Calculated properties

Formula	Method	Remark	log₁₀ of the second-order rate constant (cm³ molecule⁻¹ s⁻¹) in the infinite-pressure limit at 100 °C	log₁₀ of the second-order rate constant (cm³ molecule⁻¹ s⁻¹) in the infinite-pressure limit at 200 °C	log₁₀ of the second-order rate constant (cm³ molecule⁻¹ s⁻¹) in the infinite-pressure limit at 300 °C	log₁₀ of the second-order rate constant (cm³ molecule⁻¹ s⁻¹) in the infinite-pressure limit at 400 °C
gas-phase reaction between MoOCl₄ and HCOOH yielding the addition product Mo(HCOO)(OH)Cl₄	transition-state theory with Eckart tunneling on PBE0-D3(BJ)//ωB97X-D3(BJ)	not checked against measurements; may be far slower at low pressure	-27.9	-25.0	-23.1	-21.8
exchange reaction WHF₅(g) + BH₃(g) → WH₂F₄(g) + BH₂F(g)	transition-state theory with Eckart tunneling on CCSD(T)//ωB97X-D3(BJ) (ωB97X-V for some structures)	not checked against measurements; overstated, as the saddle lies below the reactants; its basis overbinds saddles with such heavy atoms, so the barrier is probably too low	-9.2	-9.2	-9.5	-9.9